Calculated properties

PBEsol predicts that Hg3Sb (Pmmm, orthorhombic) has a formation energy of 0.03 eV/atom.
PBE gives F8PdPt (C2, monoclinic) a formation energy of -1.27 eV/atom.
optB86b-vdW gives Si6VW2 (Fmmm, orthorhombic) a formation energy of -0.35 eV/atom.
rSCAN predicts that CCrInN (P4/mmm, tetragonal) (remark: doubtful: it includes the strain energy of another functional's geometry) has a formation energy of 0.56 eV/atom.
PW91 gives LiO8Ta3 (Pmmn, orthorhombic) (remark: doubtful: it includes the strain energy of another functional's geometry) a formation energy of -2.76 eV/atom.
PBE gives vanadyl molybdate (I4mm, tetragonal) a formation energy of -1.99 eV/atom.
PBE predicts that ordered AgBiS1.5Te1.5 (Cm, monoclinic) (remark: doubtful: it includes the strain energy of another functional's geometry) has a formation energy of 0.00 eV/atom.
PBEsol gives PbBi2ZrO6 (R32) a formation energy of -1.62 eV/atom.
LAK gives ordered Ba0.5Ca0.5TiO3 (Fm-3m, cubic) (remark: doubtful: it includes the strain energy of another functional's geometry) a formation energy of -3.41 eV/atom.
rSCAN predicts that AlCuO6Si2 (C2/c, monoclinic) (remark: doubtful: it includes the strain energy of another functional's geometry) has a formation energy of -2.60 eV/atom.
MACE-MPA-0 (machine-learned potential) predicts that CaO6PbTi2 (P4/mmm, tetragonal) has a formation energy of -2.84 eV/atom.
PET-OMAD-S (machine-learned potential) gives Li2Zn (R3m, rhombohedral) a formation energy of -0.04 eV/atom.